AM05 predicts that chalcopyrite ZnGeAs2 (I-42d) has a calculated electronic gap between occupied and empty levels of 0.115 eV.
N12 predicts that monoclinic CaV<sub>2</sub>O<sub>5</sub> (P2<sub>1</sub>/m) has a calculated electronic gap between occupied and empty levels of 0.674 eV.
r2SCAN gives trigonal In<sub>2</sub>Al<sub>4</sub>N<sub>3</sub>P<sub>3</sub> (P3m1) a calculated electronic gap between occupied and empty levels of 0.000 eV.
DSH predicts that a Cl substitutional on O (Cl<sub>O</sub>) (site 1 of 5) in monoclinic CoC<sub>14</sub>N<sub>2</sub>H<sub>18</sub>O<sub>5</sub> (Pm) (1 in every 5 substituted) has a calculated electronic gap between occupied and empty levels of 3.240 eV, a net spin magnetic moment per cell of 2 μ_B and a largest local spin magnetic moment μ<sub>spin</sub> of 2.767 μ_B.
SCAN0 predicts that monoclinic CuP<sub>2</sub>O<sub>4</sub>H<sub>4</sub> (P2<sub>1</sub>/c) has a calculated electronic gap between occupied and empty levels of 6.083 eV and a largest local spin magnetic moment μ<sub>spin</sub> of 0.821 μ_B.
TASK gives a neutral vacancy on the U sublattice (V<sub>U</sub>) in orthorhombic UMnO<sub>4</sub> (Imma) (24-atom supercell) a calculated electronic gap between occupied and empty levels of 0.000 eV.
HSE06 predicts that monoclinic Sn<sub>2</sub>Ge<sub>2</sub>BSi<sub>7</sub> (Cm) (large pair separation) has a calculated electronic gap between occupied and empty levels of 0.000 eV.
SOGGA gives a Cu substitutional on Cd (Cu<sub>Cd</sub>) (site 3 of 4) in trigonal Cd<sub>4</sub>HgZnSe<sub>6</sub> (P3m1) (1 in every 16 substituted) (remark: doubtful: the moment doesn't fit the electron count, so bands are partly filled on this k-mesh) a calculated electronic gap between occupied and empty levels of 0.000 eV.
PBEsol gives an O substitutional on N (O<sub>N</sub>) in orthorhombic InGaNAs (Pmc2<sub>1</sub>) (1 in every 8 substituted) a calculated electronic gap between occupied and empty levels of 0.000 eV.
HSE06 predicts that a Sb substitutional on Cd (Sb<sub>Cd</sub>) in cubic CdSe (Fm-3m) (1 in every 16 substituted) has a calculated electronic gap between occupied and empty levels of 0.000 eV.
r²SCAN+D3(BJ) gives a neutral vacancy on the Te sublattice (V<sub>Te</sub>) (site 1 of 5) in monoclinic Sb<sub>4</sub>SeTe<sub>5</sub> (Cm) (30-atom supercell) a calculated electronic gap between occupied and empty levels of 0.168 eV.
HSE06 gives a neutral In-on-As antisite defect (In<sub>As</sub>) (next to 2 Al and 2 In) in tetragonal In<sub>3</sub>AlAs<sub>4</sub> (P-4m2) (32-atom supercell) a calculated electronic gap between occupied and empty levels of 0.000 eV, a net spin magnetic moment per cell of 0.000 μ_B and a largest local spin magnetic moment μ<sub>spin</sub> of 0.000 μ_B.
rVV10 predicts that a Co substitutional on Te (Co<sub>Te</sub>) (3-fold site) in β-As<sub>2</sub>Te<sub>3</sub> (1 in every 21 substituted) has a calculated electronic gap between occupied and empty levels of 0.000 eV.
HSE06 gives an In substitutional on Hf (In<sub>Hf</sub>) in tetragonal BaHfN<sub>2</sub> (P4/nmm) (1 in every 8 substituted) a calculated electronic gap between occupied and empty levels of 0.000 eV.
PBEsol predicts that a Cd substitutional on Ta (Cd<sub>Ta</sub>) in tetragonal TaAs (I4<sub>1</sub>md) (1 in every 18 substituted) has a calculated electronic gap between occupied and empty levels of 0.000 eV.
HSE06 predicts that a neutral antimony vacancy (site 2 of 6) in Al₂GaInSb₄ (Amm2) (32-atom cell) has a calculated electronic gap between occupied and empty levels of 0.000 eV.
HSE06 gives a neutral Te vacancy (site 5 of 6) in WMo3S2Te6 (Cm) (24-atom cell) a calculated electronic gap between occupied and empty levels of 0.000 eV.
EV93 gives a Zn substitutional on Fe (Zn<sub>Fe</sub>) (site 2 of 2) in triclinic HFeO<sub>2</sub> (P1) (1 in every 16 substituted) a calculated electronic gap between occupied and empty levels of 0.152 eV.
r2SCAN predicts that a neutral vacancy on the N sublattice (V<sub>N</sub>) in pyrite-type PdN<sub>2</sub> (48-atom supercell) has a calculated electronic gap between occupied and empty levels of 0.000 eV.
HSE06 predicts that a neutral Nb-on-Ta antisite defect (Nb<sub>Ta</sub>) (site 2 of 2) in monoclinic TaNbAsP (Pc) (32-atom supercell) has a calculated electronic gap between occupied and empty levels of 0.000 eV.
HSE06 gives a Li substitutional on Hg (Li<sub>Hg</sub>) (site 6 of 7) in monoclinic Hg<sub>7</sub>Se<sub>3</sub>Te<sub>4</sub> (Cm) (1 in every 21 substituted) a calculated electronic gap between occupied and empty levels of 0.000 eV.
DD-r²SCANH gives a neutral vacancy on the Mo sublattice (V<sub>Mo</sub>) in orthorhombic MoO<sub>3</sub> (Pnna) (32-atom supercell) a calculated electronic gap between occupied and empty levels of 1.897 eV.
r²SCAN+D3(BJ) gives a Li substitutional on Zn (Li<sub>Zn</sub>) (site 3 of 3) in monoclinic MgZn<sub>3</sub>S<sub>3</sub>Te (Pm) (16.7% Li doping) a calculated electronic gap between occupied and empty levels of 0.000 eV.
r2SCAN predicts that a S substitutional on F (S<sub>F</sub>) in monoclinic SrPO<sub>3</sub>F (P2<sub>1</sub>/c) (1 in every 4 substituted) (remark: doubtful) has a calculated electronic gap between occupied and empty levels of 1.062 eV.
DD-r²SCANH gives a neutral vacancy on the Zn sublattice (V<sub>Zn</sub>) in monoclinic Ba<sub>2</sub>ZnO<sub>2</sub>Cl<sub>2</sub> (C2/m) (28-atom supercell) a calculated electronic gap between occupied and empty levels of 4.865 eV, a net spin magnetic moment per cell of 2 μ_B and a largest local spin magnetic moment μ<sub>spin</sub> of 0.939 μ_B.
vdW-DF gives a Pb substitutional on In (Pb<sub>In</sub>) (site 3 of 3) in orthorhombic InAlPSb (Pmm2) (1 in every 6 substituted) a calculated electronic gap between occupied and empty levels of 0.000 eV.
MS2 predicts that a neutral Ga-on-Al antisite defect (Ga<sub>Al</sub>) (site 2 of 2) in tetragonal GaAl<sub>3</sub>As<sub>4</sub> (I-42m) (32-atom supercell) has a calculated electronic gap between occupied and empty levels of 1.671 eV.
r²SCAN0 predicts that a Mo substitutional on Nb (Mo<sub>Nb</sub>) in monoclinic InNbO<sub>4</sub> (P2/c) (1 in every 4 substituted) has a calculated electronic gap between occupied and empty levels of 2.886 eV, a net spin magnetic moment per cell of 1 μ_B and a largest local spin magnetic moment μ<sub>spin</sub> of 0.840 μ_B.
optB86b-vdW predicts that triclinic Ca<sub>2</sub>Zn<sub>2</sub>As<sub>3</sub> (P-1) has a calculated electronic gap between occupied and empty levels of 0.175 eV.
r2SCAN predicts that a Pt substitutional on Re (Pt<sub>Re</sub>) in tetragonal ReSTe (I-4m2) (1 in every 8 substituted) has a calculated electronic gap between occupied and empty levels of 0.000 eV.
HISS predicts that Ge substituting for Mg in Mg2C (Fm-3m) (1 in 32) has a calculated electronic gap between occupied and empty levels of 0.000 eV.
HSE06 gives a Be substitutional on Li (Be<sub>Li</sub>) in antifluorite Li<sub>2</sub>O (1 in every 32 substituted) a calculated electronic gap between occupied and empty levels of 0.000 eV.